Simulation summary

At the ωB97X-D3(BJ) level, the gas-phase reaction SiCl3(CH2CH2CH3) + Si(CH3)(OSiH3)3 → SiCl2(CH3)(CH2CH2CH3) + SiCl(OSiH3)3 (second reactant: a molecular model of a methyl; surface modeled: a low-k organosilicate) shows a reaction entropy at 298 K and 1 bar of 25.1 J/(mol K) and a zero-point contribution to the reaction enthalpy of -1.3 kJ/mol.
At the r2SCAN+rVV10 level, Pt_4 on clean ZrN(100) (without surface reaction) (remark: this method missed its lab check) shows an energy of the heaped or upright form less the flat-lying form of 0.59 eV.
According to r2SCAN + T-matrix and Boltzmann transport, a C-on-O substitution in alpha-alumina in R-3c, No. 167 (q = -2, w/o free-carrier scattering, directional avg.) (remark: this method missed its lab check on dopants that give free carriers; the defect's scattering is probably a little low; the change in the bonds probably reaches beyond the atoms calculated) has a threshold defect concentration (lowering the lattice thermal conductivity at 300 K by 10%) of 6.5e+19 cm⁻³.
According to rev-vdW-DF2, the reaction SiN(C(CH3)(NCH3))(CH3)* → Me-amd* + Si* on Si-terminated NiSi2(111) (Me-amd: N,N'-dimethylacetamidinate) (remark: this method missed its lab check) has an activation barrier from the adsorbed reactant of 0.60 eV.
According to harmonic transition-state theory on rev-vdW-DF2, the surface reaction WO2Cl_ads → WOCl_ads + O_ads on single-crystal W(110) (remark: this method missed its lab check on barriers) has a log10 of the forward rate constant in s⁻¹ (200 °C) of 11.3, a log10 of the forward rate constant in s⁻¹ (300 °C) of 11.6, a log10 of the forward rate constant in s⁻¹ (400 °C) of 11.8 and a log10 of the backward rate constant in s⁻¹ (300 °C, per site at unit coverages) of 4.2.
At the LC-ωPBE-D3(BJ)/SMD//B3LYP-D4 with no outer waters level, the aqueous conversion of [Hf(NO3)(OH)(H2O)5]²⁺ (dodecahedral, singlet, ligand bound by 2 O) to [Hf(NO3)(OH)(H2O)4]²⁺ (pentagonal bipyramidal, singlet, ligand bound by 2 O) (balanced by liquid water; ligand, in any protonation state: nitrate) (remark: not checked against measurements) shows a standard Gibbs energy change at 25 °C of -10.3 kJ/mol.
According to ωB97M-V//ωB97X-D3(BJ), the gas-phase DEA channel HfF2(NH2) + e⁻ → HfF2⁻ + NH2 (remark: not checked against measurements) has a thermochemical threshold energy at 0 K of 3.52 eV.
According to ωB97X-D3(BJ), gaseous AlBr3(py)⁺ (doublet, cation of: tribromo(pyridine)aluminium) has a zero-point energy of 2.620 eV.
At the transition-state theory on rev-vdW-DF2//r2SCAN+rVV10 level, tetrakis(dimethylamido)zirconium adsorbed on hydroxylated m-ZrO2(-111) surface (4.5 bridging OH/nm²) (slab cell with a surface area of 1.33 nm²) (remark: not checked against measurements; includes a rearrangement of the surface) shows a Arrhenius activation energy of molecular desorption (250 °C) of 2.29 eV, a log10 of the rate constant of molecular desorption in s⁻¹ (150 °C) of -1.7, a log10 of the rate constant of molecular desorption in s⁻¹ (250 °C) of 3.5, a log10 of the rate constant of molecular desorption in s⁻¹ (350 °C) of 7.0 and a log10 of the rate constant of molecular desorption in s⁻¹ (450 °C) of 9.5.
At the r2SCAN+rVV10 level, W_6 on clean TiN(100) (lowest in energy among the heaped or upright isomers) (remark: the program warned about an electronic state) shows a shortest W-W distance within the cluster of 2.31 Å, a shortest distance to a surface N atom of 2.02 Å, a net Bader charge on the cluster of 0.24 e, a net Hirshfeld spin moment on the cluster of 0.3 μB and an adhesion energy against the free cluster frozen in this shape (positive if bound) of 12.50 eV.
At the transition-state theory with Eckart tunneling on PW6B95-D3(BJ)//ωB97X-D3(BJ) level, the gas-phase reaction Si(OCH3)3(CH2CH2CH3) + Si(OH)(CH3)(OSiH3)2 → Si(CH3)(OSiH3)2(OSi(OCH3)2(CH2CH2CH3)) + CH3OH (second reactant: a molecular model of a silanol beside a methyl; surface modeled: a low-k organosilicate) (remark: not checked against measurements) shows a log10 of the rate constant in cm³ molecule⁻¹ s⁻¹ (100 °C, high-pressure limit) of -25.8, a log10 of the rate constant in cm³ molecule⁻¹ s⁻¹ (200 °C, high-pressure limit) of -24.3, a log10 of the rate constant in cm³ molecule⁻¹ s⁻¹ (300 °C, high-pressure limit) of -23.2 and a log10 of the rate constant in cm³ molecule⁻¹ s⁻¹ (400 °C, high-pressure limit) of -22.5.
At the r2SCAN with semicore states level, an O atom (bonded to 1 In and 2 Ga at 1.82 to 2.16 Å) in a-InGaO (In:Ga = 1:5) (defect-free, melt-quenched sample 2) (remark: such values missed their lab check; a learned potential made the glass) shows a quadrupole coupling C_Q of ¹⁷O of 6.06 MHz.
At the RPBE-D3//r2SCAN+rVV10 level, H2O on β-Si3N4(0001) (6.0 Cl/nm², 6.0 NH/nm²) (not dissociated, surface concentration 0.67E14 cm-2) (remark: not checked against measurements; at best metastable, as a reacted form is lower in r2SCAN+rVV10) shows an adsorption energy (negative if bound) of -0.15 eV.
According to LAK on r2SCAN geometries, an O atom (bonded to 3 Ga; to 1 In and 3 Ga without the defect; 2.77 Å from the defect) at an O vacancy holding one H (charge -1; as H on metal; the missing O was bonded to 1 In and 3 Ga; nearest metals In at 2.0 Å, Ga at 2.1 Å, Ga at 2.2 Å, Ga at 2.4 Å and Ga at 3.2 Å) in a-InGaO (In:Ga = 1:2) (remark: such values missed their lab check; a learned potential made the glass; metals trap two of the electrons, and in HSE06 such forms are almost never as stable as charge +1) has a quadrupole coupling C_Q of ¹⁷O of 3.42 MHz.
At the rev-vdW-DF2 level, Rh(acac)(cod) adsorbed on Rh(111) precovered with 5.1 H per nm² (1.57 nm² cell, acac: acetylacetonate, cod: 1,5-cyclooctadiene) (remark: this method missed its lab check on clean surfaces) shows an adsorption energy (negative if bound) of -2.59 eV and a change in adsorption energy from the clean surface (positive if weaker) of 0.09 eV.
At the PBEsol ΔSCF on r2SCAN+rVV10 geometries level, a Hf atom (bonded to O and 11 C, and to O of the surface) of intact adsorbed Hf(MeCp)2Me(OMe) on hydroxylated monoclinic HfO2(-111), with 2.3 terminal OH and 2.3 bridging OH per nm² (coverage 0.76 per nm²) (remark: its lab check passed, but had no case like this; less sure for a transition metal in a compound) shows a core-level Hf 4f7/2 binding-energy shift (relative to the substrate's own line) of -0.18 eV.
According to r2SCAN, an In atom (neighbours O at 2.06, 2.10, 2.10, 2.18 and 2.21 Å; nearest metal In at 3.17 Å; 4.57 Å from the defect) at an O vacancy (charge +1; the missing O was bonded to 2 In and 1 Ga; nearest metals In at 1.9 Å, In at 2.0 Å, Ga at 2.6 Å, Ga at 2.7 Å and In at 3.5 Å) in InGaZnO4 with an amorphous structure (remark: a learned potential made the glass) has a net s spin on the atom (in its PAW sphere) of 0.001 electrons, a net p spin on the atom (in its PAW sphere) of 0.000 electrons and a net d spin on the atom (in its PAW sphere) of 0.000 electrons.
At the PBEsol level, the P21/c monoclinic phase of HfO2 with Si dopants occupying 6.25% of cation sites (on a (001) polar-phase template at -3% epitaxial strain, in its own energetically favored orientation, one Hf30Si2O64 quasirandom configuration) (remark: not checked against measurements) shows a shortest edge of the pseudocubic cell of 4.838 Å, a middle edge of the pseudocubic cell of 5.107 Å and a longest edge of the pseudocubic cell of 5.363 Å.
According to DD-PBE0, one added water molecule (whole or as two hydroxyls) in amorphous In-Zn oxide (In:Zn = 5:1) (averaged over sites lining the voids) (remark: a learned potential made the glass; not checked against measurements, and a related check on crystals missed) has an energy as two hydroxyls less that as the whole molecule of -0.71 eV.
According to scalar-relativistic LDA, a neutral Cl atom interacting with a neutral Xe atom in vacuum (state: lowest found, energy reference: free atoms) (remark: not checked against measurements) has an interaction energy (2 Å apart) of 3.082 eV, an interaction energy (2.2 Å apart) of 0.850 eV, an interaction energy (2.4 Å apart) of -0.153 eV, an interaction energy (2.6 Å apart) of -0.530 eV and an interaction energy (2.8 Å apart) of -0.604 eV.
According to r2SCAN+rVV10, α-cristobalite SiO2(101) with 4.9 Q3 silanols per nm² before adsorption, after taking up 2.5 HCl per nm² (A = 1.63 nm² per surface cell) has a highest occupied level of the slab (relative to vacuum) of -7.65 eV and a lowest unoccupied level of the slab (relative to vacuum) of -2.17 eV.
At the r2SCAN+rVV10 level, V_O near the interface of SiO2 on Si0.75Ge0.25(001), Si0.75Ge0.25 lattice-matched in plane to Si (0.1 Å into the amorphous SiO2 from interface 1, total charge 0, reaction: Si-Si + H2O → Si-OH + H-Si) (remark: one path at one site in one model; not checked against measurements) shows an energy of the initial state relative to the neutral site alone and H2O in the gas of -0.10 eV, an energy of the transition state relative to the neutral site alone and H2O in the gas of 1.45 eV and an energy of the final state relative to the neutral site alone and H2O in the gas of -1.20 eV.
According to rev-vdW-DF2, subsurface nitrogen occupying an interstitial position in Si-terminated C54-type TiSi2(111) (axes a < b < c, the most weakly bound atom of an adsorbed layer of 4.4 N atoms/nm² (3 per cell), with the others left on the surface, most stable site 2.15 to 4.3 Å deep) (remark: the clean surface is partly reconstructed) has a vibrational frequency of N in the fixed host (lowest of three modes) of 338 cm⁻¹, a vibrational frequency of N in the fixed host (middle of three modes) of 494 cm⁻¹ and a vibrational frequency of N in the fixed host (highest of three modes) of 681 cm⁻¹.
At the PBEsol ΔSCF on r2SCAN geometries level, As on N's site in wurtzite GaN in P63mc (charge 0, atom: As with 4 Ga at 2.25 to 2.26 Å, part of the defect) (remark: such values missed their lab check) shows a core-level As 3d binding-energy shift (relative to As on Ga's site at charge +2) of -4.71 eV.
At the r2SCAN level, polar orthorhombic HfO2 whose cation sites are 12.5% Al and 6.25% Ge, with 3.12% of the O sites vacant to compensate (fully relaxed (zero stress), one Hf26Al4Ge2O62 SQS realization, single ferroelectric domain, Voigt axes 1 ∥ long lattice vector and 3 ∥ P counted from fluorite) (remark: not checked against measurements; the polar phase is strongly distorted) shows a piezoelectric constant e33 of -1.01 C/m², a piezoelectric constant e31 of -1.44 C/m², a piezoelectric constant e32 of -1.06 C/m², a piezoelectric constant e15 of -0.40 C/m² and a piezoelectric constant e24 of 0.27 C/m².
According to r2SCAN, GaAs (F-43m) with Zn on 3.7% of the Ga sites (8.1×10²⁰ cm⁻³) (periodic array of neutral dopants, at the undoped r2SCAN lattice, no spin-orbit coupling) (remark: not checked against measurements) has a number of free holes per dopant of 1.
At the ωB97M-V//ωB97X-D3(BJ) level, gaseous CH3CHBr (remark: not checked against measurements) shows an adiabatic electron affinity of 0.73 eV.
According to transition-state theory on rev-vdW-DF2//r2SCAN+rVV10, the reaction HfCp(NMe2)3 → Hf(C5H5)(NMe2)2* + NMe2* (HfCp(NMe2)3 = (cyclopentadienyl)tris(dimethylamido)hafnium) at a full inhibitor layer of CF3COOH (bound by CF3COOH → C2O2F3* + ½ H2; 6.1 per nm²) on bare Cu(111) (1.48 nm² cell, gas at 10 Pa) (remark: not checked against measurements; a lower path may exist; from a constrained structure, not a true saddle; the adsorbed precursor is ionized, so this holds only at about one per cell; the inhibitors move aside, over an unknown barrier; with estimated vibrations) has a log10 of the rate constant of the reaction from the adsorbed state in s⁻¹ (250 °C) of -51.4.
At the LC-ωPBE-D3(BJ)/SMD//B3LYP-D4 with no outer waters and a literature proton hydration energy level, the aqueous equilibrium [CeCl(H2O)7]³⁺ ⇌ [CeCl(OH)(H2O)6]²⁺ + H⁺ (remark: the same calculation in ωB97M-V/SMD missed its lab check; the method's mean absolute error on like measurements is 4.1 log units) shows a pKa at 25 °C of -7.6.
At the CCSD(T)//PBE0-D3(BJ) level, the gas-phase reaction Al(CH3CH(CH2)CH3)Cl2 → Al(CH3CH(CH2)CH3)Cl + Cl (remark: not checked against measurements) shows a reaction enthalpy at 298 K of 493.3 kJ/mol.
At the scalar-relativistic r2SCAN level, a neutral Mn atom interacting with a neutral Br atom in vacuum (spin treatment: unrestricted, state: lowest found) shows a net number of unpaired spins (1.2 Å apart) of 4, a net number of unpaired spins (1.3 Å apart) of 4, a net number of unpaired spins (1.4 Å apart) of 4, a net number of unpaired spins (1.5 Å apart) of 4, a net number of unpaired spins (1.6 Å apart) of 4 and a net number of unpaired spins (1.8 Å apart) of 4.
At the PBE0-D3(BJ)//ωB97X-D3(BJ) level, the product complex of the gas-phase reaction Ru(C2H5)Cp(CO)2 + Si(O)(OSiH3)3 → Ru(C2H4)Cp(CO)2 + Si(OH)(OSiH3)3 (doublet; second reactant: a molecular model of a non-bridging oxygen, which is an Si-O radical; surface modeled: silica) (remark: not checked against measurements) shows an enthalpy at 298 K relative to the separated reactants of -159.0 kJ/mol.